Calculated properties

| Crystal | Symmetry | System | Functional | Result |
|---|---|---|---|---|
| Nb4MoGe3 | #140 | - | optPBE-vdW | V/N 16.6 Å^3/atom |
| HfTiIr4Zn2 | P4/mmm | P4/mmm order with 33% unlike pairs | DFT (r2SCAN) | D(E) averaged from about 0.4 eV below to about 0.4 eV above EF 0.314 states/eV per atom; energy relative to the P4/mmm ordering with 100% unlike pairs 46.09 meV atom⁻¹ |